Computed values

1. MgTaPt6 in Cmmm: HSE06 density of electronic states g(E) within roughly 0.4 eV on either side of the Fermi level 0.610 states/eV per atom, isotropic shear modulus μ (Hill approximation) 95.22 GPa, E$_{Hill}$ 252.3 GPa, highest zone-center phonon frequency of the computed cell 273.6 1/cm, TaPt$_{3}$–MgPt$_{3}$ mixing energy (I4/mmm endmembers as reference) 4.432 meV per atom, isotropic Poisson ratio (VRH) 0.325
2. RhNiCu$_{2}$ in Pmm2, #25: r2SCAN density of electronic states g(E) within roughly 0.4 eV on either side of the Fermi level 0.826 states/eV per atom, spin polarization near E$_{F}$ -41.01 %, highest zone-center phonon frequency of the computed cell 274.2 1/cm, largest single-site spin moment (m$_{max}$) 0.740 μB
3. P4Se3O4 in Amm2: r2SCAN density of electronic states g(E) within roughly 0.4 eV on either side of the Fermi level 0.318 states/eV per atom
4. Zr$_{5}$TiSn$_{2}$ in I4/mmm, #139: r2SCAN density of electronic states g(E) within roughly 0.4 eV on either side of the Fermi level 1.171 states/eV per atom
5. W$_{3}$HfSe$_{4}$Te$_{4}$ in Pmm2, #25: rVV10 density of electronic states g(E) within roughly 0.4 eV on either side of the Fermi level 0.379 states/eV per atom, isotropic shear modulus μ (Hill approximation) 24.84 GPa, E$_{Hill}$ 62.26 GPa, isotropic Poisson ratio (VRH) 0.253
6. YZrCd$_{2}$ in P4/mmm, #123: HSE06 density of electronic states g(E) within roughly 0.4 eV on either side of the Fermi level 0.639 states/eV per atom, highest zone-center phonon frequency of the computed cell 175.5 1/cm
7. Ta2CN in Amm2: r2SCAN density of electronic states g(E) within roughly 0.4 eV on either side of the Fermi level 0.301 states/eV per atom
8. La$_{6}$Ti$_{3}$O$_{2}$ in I4/mmm, #139: PBEsol density of electronic states g(E) within roughly 0.4 eV on either side of the Fermi level 1.185 states/eV per atom, isotropic shear modulus μ (Hill approximation) 20.95 GPa, E$_{Hill}$ 51.86 GPa, elastic constant C$_{11}$ 77.88 GPa, elastic constant C$_{12}$ 35.56 GPa, elastic constant C$_{13}$ 8.34 GPa
9. KRbF$_{4}$ in Cmmm, #65: PBEsol+D3 (remark: doubtful: the average over energy may be far from the value at the Fermi level itself, and can even change the other way) density of electronic states g(E) within roughly 0.4 eV on either side of the Fermi level 0.892 states/eV per atom
10. CaLa$_{2}$CSn in P4/mmm, #123: LDA (VWN) density of electronic states g(E) within roughly 0.4 eV on either side of the Fermi level 0.353 states/eV per atom
11. Ba$_{3}$Ti$_{2}$S$_{6}$ in I4/mmm, #139, under biaxial strain of +1% in the (001) plane, other dimensions fixed: rev-vdW-DF2 density of electronic states g(E) within roughly 0.4 eV on either side of the Fermi level 0.651 states/eV per atom, spin polarization near E$_{F}$ 15.10 %, largest single-site spin moment (m$_{max}$) 0.188 μB
12. Nb3S2 in I4/mmm: r²SCAN+rVV10+SOC density of electronic states g(E) within roughly 0.4 eV on either side of the Fermi level 0.523 states/eV per atom